| Formula | Case | Method | Remark | Equilibrium charge state for E_F = E_VBM of 4H-SiC [e] | Lowest-formation-energy charge state at the 4H-SiC conduction band minimum [e] |
|---|---|---|---|---|---|
| V_O near the SiO2/4H-SiC(11-20) interface | site in the amorphous SiO2 film, 4.7 Å off interface 2, CN = 2 (Si) | TASK | one site in one model; shallow levels aren't counted | 2 | 0.00 |